When a (110)-oriented Ba2SrZn surface (space group P4mm) (8.5 Å thin film) is calculated with DFT (r2SCAN), the work function is 2.39 eV.
When an ultrathin sheet of Hf3S4Se2 (space group P31m) (thickness of 4 layers) is calculated with HSE06+D3, the theoretical direct band gap is 2.289 eV.
We ran hybrid DFT (HSE06) on ZrSnPtSe4S2 (space group Cm) and found that its theoretical bandgap is 1.42 eV.
We ran rev-vdW-DF2 on a substitutional Ga impurity at the Mg site in K2MgC2O6 (space group R-3m) (1 out of 4) and found that its net magnetic moment of the simulation cell (spin only) is 0.999 Bohr magnetons and its max. atomic spin moment ms is 0.444 Bohr magnetons.
We ran HSE03 on CsCl-type YbIn and found that its electronic density of states near the Fermi level (within about 0.4 eV) is 0.432 states/eV per atom.
We ran hybrid DFT (HSE06) on a (110)-oriented MgCu2In surface (space group Fm-3m) (4.4 Å thin film) (remark: doubtful) and found that its work function is 4.01 eV.
We ran DFT-PBEsol on a neutral Ni vacancy (site 5 of 5) in MnFeNi14 (space group P4/mmm) (32-atom cell) and found that its mean radial displacement of the defect's first coordination shell (positive outward) is -0.026 Å and its maximum atomic displacement in the host lattice is 0.089 Å.
When K2MnGeF6 (space group R-3) is calculated with DFT (r2SCAN), the max. atomic spin moment ms is 4.393 Bohr magnetons.
When a neutral Pt-site vacancy in ZrTa2Pt2Se10 (space group P-3m1) (45-site supercell, all Δμ = 0 relative to the elemental phases) is calculated with OFR2 (remark: doubtful: it includes the strain energy of another functional's geometry), the ΔEf is 3.30 eV.
We ran HSE12 on the (100) surface of Pd5Au (space group C2/m) (6.8 Å film) and found that its electronic density of states near the Fermi level (within about 0.2 eV) is 0.812 states/eV per atom.
When a (010)-oriented Nb4Ni surface (space group Fmmm) (4.3 Å thin film) is calculated with DFT-PBEsol, the electronic density of states near the Fermi level (within about 0.2 eV) is 1.348 states/eV per atom.
We ran sX-LDA on a (110)-oriented CsBr2 surface (space group I4/mmm) (13.8 Å thin film) and found that its theoretical direct band gap is 2.943 eV.
When a (10-11)-oriented La2Pd6Sn surface (space group P-3m1) (11.6 Å thin film) is calculated with r2SCAN+D3(BJ)-ATM, the γ_surf is 1.36 J m-2.
When Y2Cu8Al3Ga (space group P-4m2) is calculated with DFT (LDA) (remark: doubtful: it includes the strain energy of another functional's geometry), the formation enthalpy is -0.35 eV per atom.
When a neutral Sc-site vacancy in MgScCo4B4 (space group P4/mmm) (40-site supercell) is calculated with DFT-PBEsol, the electronic density of states near the Fermi level (within about 0.4 eV) is 0.418 states/eV per atom.
When a (001) film of YS (about 11 Å thick, with Lu for the outermost Y) is calculated with hybrid DFT (HSE06), the theoretical bandgap is 0.00 eV.
When a substitutional Pt impurity at the Ge site in Hf3Ge2 (space group P4/mbm) (1 out of 12) is calculated with OFR2, the electronic density of states near the Fermi level (within about 0.4 eV) is 0.690 states/eV per atom.
We ran DFT (r2SCAN) on a (100)-oriented film of Co3PtNi2 (thickness ≈ 11 Å, indices referred to the ordered cell, Cu substituted for the outermost Ni) and found that its work function is 4.41 eV.
When CsRbAu2S4 (space group P4/m) is calculated with DFT (LDA), the elastic Debye temperature θD is 182.4 K.
When the (10-10) surface of kotulskite (PdTe) (10.8 Å thin film) is calculated with hybrid DFT (HSE06), the theoretical bandgap is 0.00 eV. Experimentally, bulk PdTe (NiAs type, P63/mmc) has a band gap of 0 eV (a metal, no gap).
We ran DFT (r2SCAN) on TaTiVSnS8 (space group P2/m) (remark: doubtful: it includes the strain energy of another functional's geometry) and found that its formation enthalpy is -1.03 eV per atom.
When Co2Ni3Al3 (space group Amm2) is calculated with EAM (force field) (remark: doubtful: it relaxed to a cell whose proportions differ from the given one's by over 8%), the G_Hill is 75.03 GPa, the Young's modulus (Voigt–Reuss–Hill average) is 197.1 GPa, the highest Γ-point phonon frequency of the simulation cell is 409.0 cm⁻¹, the ΔH_mix relative to Co5Al3 (Cmmm) and Ni5Al3 (Cmmm) is -21.16 meV atom⁻¹, the VRH Poisson's ratio is 0.313 and the longitudinal wave velocity of the polycrystalline aggregate is 6.408 km s⁻¹.
We ran EV93 on MgLaCu (space group P-62m) and found that its electronic density of states near the Fermi level (within about 0.2 eV) is 0.939 states/eV per atom.
We ran hybrid DFT (HSE06) on a (001)-oriented CsHS2O7 surface (space group P-1) (8.6 Å thin film) and found that its theoretical bandgap is 6.95 eV.
When the (010) surface of YB2C (space group Pbam) (13.6 Å film) is calculated with DFT (r2SCAN), the electronic density of states near the Fermi level (within about 0.2 eV) is 0.226 states/eV per atom.
We ran DFT (LDA) on a substitutional Ni impurity at the Mg site in Mg2GeO4 (space group I4_1/amd) (1 out of 8) and found that its net magnetic moment of the simulation cell (spin only) is 2 Bohr magnetons and its max. atomic spin moment ms is 1.522 Bohr magnetons.
We ran DFT (LDA) on neutral antisite Sb on the In sublattice in Ca3InNSb2 (space group Immm) (35-site supercell) and found that its electronic density of states near the Fermi level (within about 0.4 eV) is 0.163 states/eV per atom.
When a (100)-oriented Pd4Cu3In2 surface (space group C2/m) (8.0 Å thin film) is calculated with DFT (r2SCAN), the work function is 4.45 eV.
We ran DFT (r2SCAN) on the (110) surface of TiPt2Al (space group P4/mmm) (6.0 Å film) and found that its work function is 4.56 eV.
We ran HSE06+D3(BJ) on ZrTeS2 (space group Pm) (remark: doubtful: it includes the strain energy of another functional's geometry) and found that its formation enthalpy is -1.22 eV per atom.
We ran r2SCAN+D3(BJ) on a (100)-oriented Ba2Au2Sn surface (space group Immm) (4.8 Å thin film) and found that its E_vac − E_CBM is 2.46 eV.
We ran OFR2 on a neutral Pt-site vacancy in LaPtAs (space group P6_3/mmc) (24-site supercell) and found that its electronic density of states near the Fermi level (within about 0.4 eV) is 0.357 states/eV per atom.